First-principles data

We ran r²SCAN on a random alloy of Zr0.5Hf1.5Si (I4/mcm) and found that its E_f is -0.80 eV atom⁻¹.
When the (10-10) h-RuZrAs surface (top layer a half layer of Ru, then As) is calculated with r²SCAN, the WF is 3.90 eV.
When an Al monovacancy in Al2La4O9 (No. 14) (Wyckoff 4e, x = 0.15, y = 0.19, z = 0.62) is calculated with HSE06, the ε(0/-) − E_v is 2.06 eV, the E_c − ε(0/-) is 3.66 eV, the ε(-/3-) − E_v is 2.41 eV and the E_c − ε(-/3-) is 3.31 eV.
When the (10-1) HgAgPS4 surface (No. 7) (top layer S, then AgHgP, from the bulk band edges) is calculated with r²SCAN, the E_vac − E_CBM is 4.62 eV.
We ran r²SCAN on a random solid solution of Nb1−xAux (x = 0.25) (No. 229) and found that its ⟨d_NN(Nb–Nb)⟩ is 2.84 angstrom, its mean Nb–Au NN distance is 2.87 angstrom and its ⟨d_NN(Au–Au)⟩ is 2.90 angstrom.
We ran r²SCAN on Nb2Ba4O9 (No. 176) and found that its nearest-neighbour bond length d(Nb–O) is 1.89 angstrom and its nearest-neighbour bond length d(Ba–O) is 2.63 angstrom.
We ran r2SCAN with HSE06 band edges on Dy at the Ag position in GaInAg2O4 (No. 164) (remark: further charges may be stable; 4f levels left out) and found that its ε(2+/+) − E_v is 1.57 eV, its E_c − ε(2+/+) is 0.18 eV, its ε(+/0) − E_v is 1.70 eV and its E_c − ε(+/0) is 0.05 eV.
We ran HSE06 on the (010) surface of BiTe2 (C2/m) (ending in BiTe2 over BiTe2, from the bulk band edges) and found that its ionization potential (IP) is 5.02 eV.
We ran r2SCAN with HSE06 band edges on N on S's site in La3BeAlS7 (P63) (site 6c at 0.08 0.22 0.55, in the growth that favours it most) and found that its formation energy with the Fermi level at midgap is 2.14 eV.
When Sb migration by the interstitial mechanism in LiTaO3 (R3c) (rhombohedral, charge +5) is calculated with HSE06, the migration barrier in the (0 0 1) plane is 4.15 eV.
When the (110) surface of clinoenstatite (MgSiO3) (P21/c) (ending in 2 O over 2 Mg) is calculated with r²SCAN, the E − E_VBM of occupied surface states is 0.68 eV and the tensile surface stress τ averaged over in-plane directions is 1.2 N/m.
When Cl at the Se position in pyrite-type MgSe2 (No. 205) is calculated with r2SCAN with HSE06 band edges (remark: further charges may be stable), the ZPL (e⁻ capture at q = 0) is 1.26 eV, the relaxation energy for electron capture in charge state 0 is 0.43 eV, the avg. phonon energy (e⁻ capture at q = 0) is 27 meV, the lower bound on the Huang–Rhys factor S for electron capture in charge state 0 is 15.8, the classical CC-diagram barrier to nonradiative electron trapping by a defect of charge 0 is 0.40 eV and the E_em (radiative e⁻ capture, initial charge 0) is 0.83 eV.
When Li at the Mg position in orthorhombic MgSiN2 (No. 33) is calculated with r2SCAN with HSE06 band edges (remark: further charges may be stable), the ε(0/-) − E_v is 1.06 eV and the E_c − ε(0/-) is 4.47 eV.
We ran r2SCAN with HSE06 band edges on antisite vanadium on the W sublattice in WV2O8 (No. 8) and found that its unpaired electron number in the q = +2 state is 1, its unpaired electron number in the q = +1 state is 0.00 and its unpaired electron number in the q = -1 state is 0.00.
We ran r2SCAN+rVV10 on a random alloy of Hf0.619Mo0.381S2 (P-3m1) and found that its mixing energy per atom (ΔE_mix) is 34.9 meV per atom, its enthalpic interaction parameter is 0.444 eV per shared site, its net magnetic spin moment μ_spin is 0.10 μB/atom, its ρ is 5.60 g/cm³ and its volume in excess of the Vegard's law prediction is 1.3 %.
We ran r²SCAN on a random solid solution of Cu2SiSe2.688S0.312 (No. 9) and found that its mixing energy per atom (ΔE_mix) is 3.8 meV per atom, its enthalpic interaction parameter is 0.081 eV per shared site, its ρ is 5.14 g/cm³ and its volume in excess of the Vegard's law prediction is 0.0 %.
We ran r²SCAN on KGeO3H (No. 36) and found that its average volume per atom is 14.2 Å³ per atom.
We ran r2SCAN+rVV10 with HSE06 band edges on N at the Se position in Zn2TeSe (No. 115) and found that its ε(0/-) − E_v is 0.07 eV and its E_c − ε(0/-) is 1.91 eV.
We ran r2SCAN+U on the (100) TiLuO3 surface (No. 62) (top layer 2 O, then Lu) and found that its μ_loc (topmost Ti atoms) is 0.55 Bohr magnetons.
When interstitial H in BaHf(BO3)2 (R-3c) (in the growth that favours it most) is calculated with r2SCAN with HSE06 band edges, the formation energy with the Fermi level at midgap is 1.63 eV.
We ran HSE06 on the (312) surface of Ta4Rh5Sb5 (I-4) (ending in RhSb over Ta4Rh3Sb4, from the bulk band edges) and found that its ionization potential (IP) is 4.93 eV.
We ran r2SCAN+rVV10 on a dilute Mo impurity in cubic BiAuCa (remark: it replaces Ca; with a chemical potential of -2.34 eV for the replaced atom) and found that its enthalpy of solution from the pure element is 2.74 eV.
We ran r2SCAN with HSE06 band edges on P vacancy in Mg2SnGeP4 (I-4) (in the growth that favours it most) and found that its formation energy E_f of the defect with charge -3 for a Fermi level at the top of the valence band is 8.58 eV.
When the (10-2) surface of Y2OS2 (P21/c) (ending in S over Y) is calculated with r²SCAN, the S surface-atom displacement along the outward normal, referenced to the slab center is -0.11 angstrom.